Crystal  Symmetry  Case  Theory  Remark  Result
Zn3Cu2Au4  -  slab cut parallel to the (001) plane, about 12 Å thick (on the ordered crystal's own axes), with Pd for the outermost Au  HISS  doubtful  D(E) averaged from about 0.2 eV below to about 0.2 eV above EF 0.232 states/eV per atom
Heusler Co2FeGe  Fm-3m  Pb_Ge center, 12.5% Pb  r2SCAN  -  cell length a 5.753 angstrom; average distance from the dopant site to its 8 nearest neighbors 2.591 angstrom; volume change per atom 2.699 %
YAgS2  P-421m  (001) surface, 12.2 Å film  optB86b-vdW  -  ionisation energy 5.51 eV
Al2Ga5InN8  P-42m  neutral V_Al center (site 2 of 2), 32-atom cell  PBEsol  -  calculated largest eigenvalue gap in the neighborhood of the Fermi level 0.777 eV; calculated energy of the lowest unoccupied state relative to the highest occupied state 0.000 eV
CsKC2  Pnma  (010) surface, 14.6 Å film  HSE06  -  calculated lowest direct bandgap 3.400 eV
Al2Cu3 (10-11)  R-3m  7.0 Å film  PBEsol  doubtful  D(E) averaged from about 0.2 eV below to about 0.2 eV above EF 0.356 states/eV per atom
AgAuMgSr (11-20)  R3m  11.7 Å film  PBEsol  -  workfunction 3.49 eV
TiZr4Hf2N7  Cm  -  r2SCAN  -  cell length a 5.546 angstrom; unit cell dimension b 3.202 angstrom; c-axis length 18.35 angstrom
Pd3RhTe6  R3  neutral H_i center, 30-atom cell  PBEsol  -  maximum host-atom displacement Δr_max 0.201 angstrom
Co4TaZr  F-43m  Al_Co center, 1 in 16  r2SCAN+rVV10  -  D(E) averaged from about 0.4 eV below to about 0.4 eV above EF 1.054 states/eV per atom; spin polarisation near the Fermi level 1.88 %; total spin moment per cell 17.74 μB; maximum local spin moment 1.413 μB
Bi2TbLi3  P-3m1  -  PBEsol  -  D(E) averaged from about 0.2 eV below to about 0.2 eV above EF 1.280 states/eV per atom; spin polarisation near the Fermi level -93.78 %; maximum local spin moment 5.796 μB
Sc5PSe4  I4/m  Br_Se center, 1 in 12  r2SCAN  -  D(E) averaged from about 0.4 eV below to about 0.4 eV above EF 0.478 states/eV per atom
Cu2Co4Nb5Ta  I4/mmm  -  HSE12s  -  calculated bandgap 0.00 eV
TaNiGa  -  (110) film, about 12 Å thick, with Sn for the outermost Ga  HSE06  -  workfunction 4.14 eV
GaIn2P2Sb  Imm2  -  HSE06  -  cell length a 4.232 angstrom; unit cell dimension b 12.57 angstrom; c-axis length 5.993 angstrom; D_calc 5.032 g/cm3; average nearest-neighbor distance ⟨dNN⟩ 2.481 angstrom; minimum nearest-neighbour distance 2.378 angstrom
Zn2CdMgO4  P-42m  Bi_Mg center, 1 in 4  r2SCAN  -  cell length a 4.761 angstrom; c-axis length 4.702 angstrom; average distance from the dopant site to its 4 nearest neighbors 2.246 angstrom; volume change per atom 3.984 %